Task: estimate the r²SCAN with a full core hole result for an O atom (neighbours Zn at 1.91 Å (which has 4 O), Zn at 1.93 Å (4 O), Zn at 2.02 Å (3 O), Zn at 2.14 Å (3 O); 2.83 Å from the defect) at an O vacancy (charge 0; the missing O was bonded to 4 Zn; nearest metals Zn at 1.7 Å, Zn at 1.9 Å, Zn at 1.9 Å, Zn at 3.0 Å and In at 3.4 Å) in amorphous In-Ga-Zn-O (In:Ga:Zn = 1:1:4) (broadening of 1 eV, energy axis shifted so the ZnO peak matches experiment) (remark: such values missed their lab check; a learned potential made the glass).
Answer: onset energy of the oxygen K-edge NEXAFS spectrum at the 0.25 Mb level 531.64 eV, intensity-weighted mean energy of the O K-edge absorption (528–548 eV) 538.59 eV, oxygen K-edge absorption peak energy (1st of 2 peaks) 536.0 eV and O K-edge photoabsorption peak location (no. 2 of 2) 543.2 eV

Task: estimate the HSE06-D3(BJ)//r²SCAN+rVV10 result for the reaction Zn(CO)* + 2 F* → Zn vacancy + ZnF2(CO)(g) at a top Zn atom (originally bonded to 5 F) on ZnF₂(110) (lateral cell area of 1.65 nm²) (remark: not checked against measurements).
Answer: energy required for desorption of the etch product 3.91 eV

Q: What does r2SCAN meta-GGA give for a regular Si-Si bond with added Cl near the interface of SiO2 on Si(001) (model 2) (1.9 Å into the Si from interface 1) (remark: one site in one model; one charge is only metastable; the passivant doesn't stay bonded at the defect; a lower state of another sort isn't counted; the same calculation in HSE06 missed its lab check)?
A: The (0/-1) charge transition level above the Si VBM is -0.05 eV.

Task: estimate the ωB97X-D3(BJ) result for gaseous TiCp(NMe2)3⁻ (doublet, anion of: (cyclopentadienyl)tris(dimethylamido)titanium).
Answer: smallest angle between two Ti–N bonds at the same Ti atom 98 degrees and ∠(N–Ti–N)_max 110 degrees

Q: What does ωB97M-V/SMD//B3LYP-D4 give for the aqueous oxidation of the Ge-H bond of GeH(SiH3)2-H (a cluster model of SiGe) by peracetic acid (3 further explicit waters, etchant at 1 mol/L, one-step oxidation) (remark: this method missed its lab check)?
A: The electronic complexation energy (reactant complex minus separated reactants) is -30.7 kJ mol⁻¹ and the electronic energy of the exit-channel complex relative to the separated-reactant asymptote is -392.7 kJ mol⁻¹.

Task: estimate the scalar-relativistic LDA result for an isolated system of one neutral hydrogen atom and one neutral vanadium atom (lowest state identified, atoms colliding head-on, vs. initial relative kinetic energy) (remark: not checked against measurements).
Answer: distance of closest approach at 1000 eV 0.1443 angstrom and distance of closest approach at 3000 eV 0.0697 angstrom

Task: estimate the HSE06 hybrid DFT result for interstitial Pt (Ptᵢ) in α-quartz silica (No. 154) (charge +1, spin 1/2, about C2 symmetry, nucleus: Si with 4 O at 1.60 to 1.64 Å, 3.28 Å from the atom with the most spin, mean of 2 alike).
Answer: net spin within the atom's Voronoi cell 0.000 electrons

Task: estimate the scalar-relativistic ωB97M-V result for an isolated system of one neutral titanium atom and one neutral thallium atom (lowest-energy state found, with respect to the isolated atoms) (remark: not checked against measurements; lacks spin-orbit coupling, which matters here).
Answer: energy relative to the separated atoms at R = 1 Å 181.6 eV, energy relative to the separated atoms at R = 1.1 Å 120.1 eV, energy relative to the separated atoms at R = 1.2 Å 80.80 eV, energy relative to the separated atoms at R = 1.3 Å 54.86 eV, energy relative to the separated atoms at R = 1.4 Å 37.50 eV and energy relative to the separated atoms at R = 1.5 Å 25.77 eV

Q: What does scalar-relativistic Hartree-Fock give for an isolated system of one neutral hydrogen atom and one neutral zinc atom (lowest-energy state found, with respect to the isolated atoms) (remark: not checked against measurements)?
A: The energy relative to the separated atoms at R = 0.05 Å is 5920.4 eV, the energy relative to the separated atoms at R = 0.07 Å is 3725.0 eV, the energy relative to the separated atoms at R = 0.1 Å is 2193.3 eV, the energy relative to the separated atoms at R = 0.125 Å is 1539.7 eV, the energy relative to the separated atoms at R = 0.15 Å is 1132.0 eV and the energy relative to the separated atoms at R = 0.2 Å is 659.5 eV.

Task: estimate the PW6B95-D3(BJ)//ωB97X-D3(BJ) result for an intermediate of the gas-phase ligand exchange Ir(acac)(CO)2 + SiH2I2 → IrI(CO)2 + SiH2IOC(CH3)(CHC(CH3)(O)) (singlet, with both the old and the new bonds; acac: acetylacetonate) (remark: not checked against measurements).
Answer: H_rel (298 K, separated reactants as zero) 58.6 kJ mol⁻¹

Q: What does HSE06-D3(BJ)//r²SCAN+rVV10 give for the reaction Zr* + 4 F* → Zr vacancy + ZrF4(g) at a top Zr atom (originally bonded to 6 F) on amorphous ZrF4 (1.39 nm² cell) (remark: not checked against measurements; one site of one small amorphous model)?
A: The energy required for desorption of the etch product is 2.73 eV.

Q: What does LC-ωPBE-D3(BJ)/SMD//B3LYP-D4 with no outer waters give for the aqueous-phase ligand exchange [Co(H₂O)₆]²⁺ + C₆H₅O⁻ → [Co(C₆H₅O)(H₂O)₅]⁺ + H₂O (ligand, in any protonation state: phenolate) (remark: the same calculation in ωB97M-V/SMD missed its lab check; the method's mean absolute error on like measurements is 8.8 log units)?
A: The log₁₀ K_bind (25 °C) is 9.2.

Q: What does ωB97X-D3(BJ) give for gaseous SnF2(NH2)⁻ (singlet, anion of: amidodifluorotin)?
A: The length of the shortest bond between central Sn and ligand F is 2.015 angstrom, the max. central atom-ligand distance d(Sn-F) is 2.028 angstrom, the d(Sn–N) is 2.105 angstrom, the ∠F–Sn–F is 95 degrees, the smallest F–Sn–N bond angle is 91 degrees and the ∠(F–Sn–N)_max is 96 degrees.

Q: What does PBE0-D3(BJ) give for the gas-phase reaction Se(NEt2)2 → Se(NHEt)(NEt2) + C2H4?
A: The imaginary frequency of the transition state (absolute value) is 1064 cm⁻¹, the TS C-H bond distance (cleaving bond) is 1.716 angstrom, the TS N-C bond distance (cleaving bond) is 1.543 angstrom and the RTS(N-H) for bond formation is 1.145 angstrom.

Task: estimate the B3LYP-D4/C-PCM with no outer waters result for [SnCl(OH)₅]²⁻(aq) (octahedral, S = 0).
Answer: maximum harmonic frequency ω_max 3799 cm⁻¹

Q: What does harmonic transition-state theory on RPBE//rev-vdW-DF2 give for CHC(O)CHC(a) → CCHCO(a) + CH(a) on the molybdenum (110) surface?
A: The log10 kf(200 °C) in s⁻¹ is 8.0, the log10 kf(300 °C) in s⁻¹ is 8.9, the log10 kf(400 °C) in s⁻¹ is 9.6 and the log10 of the reverse rate constant in s⁻¹ at 300 °C, per site at unit coverages is 1.9.

Q: What does r2SCAN meta-GGA give for C on O's site in MgO (Fm-3m) (in its lowest form at each charge) (remark: not checked against measurements)?
A: The isotropic elastic dipole in charge state -2 with the Fermi level at the VBM (positive for lattice expansion) is 16.2 eV.

Q: What does PBEsol on r²SCAN geometries give for Ru diffusion by exchange with a vacancy in dimolybdenum carbide (No. 60) (Mo-site substitution plus Mo vacancy, a < c < b cell convention) (remark: not checked against measurements; a lower path may be missing; activation energies built on it missed their lab check)?
A: The migration barrier Em (∥ [001]) is 2.85 eV, the upper limit of the migration energy within the (010) plane is 2.97 eV, the upper bound on the migration barrier for three-dimensional diffusion is 2.97 eV and the peak energy of the highest impurity–vacancy exchange step, measured from the most strongly bound impurity–vacancy pair is 2.85 eV.

Task: estimate the r²SCAN ΔSCF result for Hf-site Pt (Pt_Hf) in HZO (No. 7) (polar orthorhombic phase, Hf and Zr in alternate (001) planes, charge -2, atom: O with 1 Pt at 1.98 Å, 1 Hf at 2.07 Å and 1 Zr at 2.12 Å, 2.0 Å from the defect) (remark: such values missed their lab check).
Answer: ΔEB(O 1s) relative to the same site in the perfect lattice -0.02 eV, O 1s core-level shift with respect to the site-averaged pristine bulk value -0.24 eV, initial-state contribution to the O 1s core-level shift relative to the same site in the perfect crystal 0.20 eV and final-state relaxation contribution to the O 1s BE shift from the perfect-lattice value at the same site -0.22 eV

Q: What does r²SCAN+rVV10 give for P21/c Hf₀.₂₅Zr₀.₇₅O₂ with 6.25% of the cations replaced by Ba, charge-balanced by O vacancies at 3.12% site concentration (no applied stress, one SQS realization with cell contents Zr₂₃Hf₇Ba₂O₆₂) (remark: not checked against measurements)?
A: The B_VRH is 153 GPa and the Hill-averaged shear modulus is 88 GPa.

Task: estimate the HSE06 on r²SCAN geometries result for Mg replacing Al at a screw-type threading dislocation with a c-type Burgers vector in aluminum nitride (No. 186) (b = [0001], u = [0001], lowest-energy core of those found, linear defect density 1/(10.0 Å)) (remark: not checked against measurements).
Answer: lowest-formation-energy charge state in the dislocation core, EF at midgap -1 e, thermodynamically stable defect charge state in bulk, midgap Fermi level -1 e, Fermi level above the bulk VBM at which the defect at the core changes between charge states 0 and -1 2.07 eV and charge transition level ε(0/-1) in the bulk, relative to the VBM 0.65 eV

Q: What does rev-vdW-DF2//r²SCAN+rVV10 give for H₂S adsorbate on a clean In₀.₅Ga₀.₅As(110) substrate (molecularly adsorbed at 0.69 per nm²) (remark: the same calculation in r2SCAN+rVV10 missed its lab check; the alloy is an ordered stand-in)?
A: The adsorption energy (negative if bound) is -0.70 eV.

Task: estimate the a collision-limit estimate on ωB97M-V//PBE0-D3(BJ) result for the gas-phase reaction Al(NH2)(NMe2)2 → Al(NH2)(NMe2) + NMe2 (remark: not checked against measurements).
Answer: log10 k∞ (s⁻¹), upper bound, 200 °C -23.3, log10 k∞ (s⁻¹), upper bound, 300 °C -15.8 and log10 k∞ (s⁻¹), upper bound, 400 °C -10.5

Task: estimate the r²SCAN+rVV10 result for polar orthorhombic HfO₂ (space group 29) with cation-site Ca at 3.12% and compensating O vacancies on 1.56% of the O sublattice ((111) film, εxx = εyy = 0%, single SQS cell (Hf₃₁CaO₆₃)).
Answer: volume per cation site 33.29 Å3, avg. polar displacement of anions vs. ideal fluorite lattice sites 0.277 angstrom and σin-plane, mean (+ tensile, − compressive) 0.2 GPa